First-principles data

crystal  symmetry  system  method  result
Mo2W3Ta2  R-3m  -1% biaxial strain in the (0001) plane  DFT-PBEsol  atomic volume 15.9 Å3/atom
NbTa2Fe3  P4/mmm  -  DFT (r2SCAN)  B0 198 GPa
Hf5ZrRh4  P4/mmm  -  PET-OMat-S (machine-learned potential)  atomic volume 18.4 Å3/atom
Al3B4N5As2  Imm2  -  PET-OMAD-S (machine-learned potential)  Voigt–Reuss–Hill shear modulus 116.1 GPa; Hill-averaged Young's modulus 291.4 GPa; isotropic Poisson ratio (VRH) 0.255; longitudinal sound velocity vl (polycrystalline) 9.222 km/s; polycrystalline transverse sound velocity 5.287 km/s; ΘD (elastic) 816.4 K